DFT results

S2W (Pm) by GGA-PBE => ΔEf -0.70 eV/atom; vs measured: S2W (C7, P63/mmc): formation enthalpy -0.8962 eV/atom (298.15 K)
CsPt2In (I-42d) by r²SCAN => ΔEf 0.18 eV/atom
tavorite FeHLiO5P by r²SCAN => ΔEf -2.06 eV/atom
F8Lu2O2Sr3 (C2/m) by r²SCAN => ΔEf -4.13 eV/atom
Cs3Au5Te4 (C2/m) by r²SCAN+rVV10 => ΔEf -0.56 eV/atom
ordered BaZr0.5Ti0.5O3 (P4/mmm) by r²SCANh => ΔEf -3.51 eV/atom
HO2Pt (Pmn2_1) by HSE06 => ΔEf -0.49 eV/atom
AsCoNi (F-43m) by r²SCAN => ΔEf -0.13 eV/atom
KMgP (P4/nmm) by LAK => ΔEf -0.80 eV/atom
Cu2PtCl4F2 (C2/m) by r²SCAN+rVV10 => ΔEf -1.01 eV/atom
TaW2 (Fd-3m) by GGA-PBE => ΔEf 0.06 eV/atom
O4SbSc (I4_1md) by GGA-PBE => ΔEf -2.27 eV/atom